A free-standing 2D crystal of vanadium diselenide was studied in LDA (remark: doubtful), where its magnetic moment equals 0.08 μ_B/atom. Within r²SCAN, VSn3S7Se (space group #156) ((0001) in-plane biaxial strain of +2%, no out-of-plane cell relaxation) is found to have a magnetic moment of 0.08 μ_B/atom. MnFePtNi (space group Pmmm) (+0.8% uniaxial strain along [100]) was studied in GGA-PBE, where its magnetic moment equals 1.78 μ_B/atom. Within GGA-PBE, intermetallic VIrSn (space group #14) is found to have a magnetic moment of 0.00 μ_B/atom. Within PW91, LaMn4In8 (space group I4/mmm) is found to have a magnetic moment of 0.83 μ_B/atom. VSnTe4 (vanadium tin telluride) (space group #156) was studied in PBE+D3(BJ), where its magnetic moment equals 0.25 μ_B/atom. GaVCGe (space group #156) was studied in LDA, where its magnetic moment equals 0.13 μ_B/atom. VCo2NiSi2 (vanadium cobalt nickel silicide) (space group #26) was studied in GGA-PBEsol, where its magnetic moment equals 0.29 μ_B/atom. MoPdSi (molybdenum palladium silicide) (space group #216) was studied in r²SCAN, where its magnetic moment equals 0.66 μ_B/atom. intermetallic Rh2CoPtAl4 (space group #123) was studied in r²SCAN, where its magnetic moment equals 0.11 μ_B/atom. Within PBE0, Cs2NaCoF6 (cesium sodium cobalt fluoride) (space group #166) ((0001) in-plane biaxial strain of +0.5%) is found to have a magnetic moment of 0.20 μ_B/atom. Within r²SCAN, CrCo2Si Heusler alloy is found to have a magnetic moment of 1.00 μ_B/atom. intermetallic CrFePtNi (space group #25) ((100) in-plane biaxial strain of +1.5%) was studied in revTPSS, where its magnetic moment equals 0.00 μ_B/atom. Within GGA-PBEsol, Co2AgAu (space group P-6m2) (+2.25% uniaxial strain along [1-100]) is found to have a magnetic moment of 0.91 μ_B/atom. Co2BeGa (space group Fm-3m) (on the lattice of Co2MnGa) was studied in GGA-PBEsol, where its magnetic moment equals 0.00 μ_B/atom. SRO (space group #140) was studied in GGA-PBEsol, where its magnetic moment equals 0.35 μ_B/atom. Measurements on SrRuO3 (orthorhombic perovskite, Pnma) find a saturation moment per atom of 0.28 μB. intermetallic RuNi2Cd (space group #225) was studied in PW91, where its magnetic moment equals 0.54 μ_B/atom. CrFe3 (space group P4/mmm) was studied in GGA-PBE (remark: doubtful), where its magnetic moment equals 1.10 μ_B/atom. Ag2CdVF7 (silver cadmium vanadium fluoride) (space group #74) was studied in r²SCAN, where its magnetic moment equals 0.18 μ_B/atom. SnReSe4 (tin rhenium selenide) (space group #10) was studied in rev-vdW-DF2, where its magnetic moment equals 0.13 μ_B/atom. VMoSe4 (vanadium molybdenum selenide) (space group #187) (under 6 GPa pressure) was studied in rev-vdW-DF2, where its magnetic moment equals 0.12 μ_B/atom. Mn2AlB2 MAB phase (space group Cmmm) was studied in r²SCAN, where its magnetic moment equals 0.78 μ_B/atom. AlFeO3 (space group R3c) was studied in LDA (remark: not the ground state), where its magnetic moment equals 0.98 μ_B/atom. Experimentally, AlFeO3 (orthorhombic, Pna21) has a saturation moment per atom of 0.08 μB (powder, approximate, spontaneous magnetization per Fe). Within r²SCAN, intermetallic Fe4Co3Ni (space group #65) ((001) in-plane biaxial strain of -1.5%) is found to have a magnetic moment of 2.25 μ_B/atom.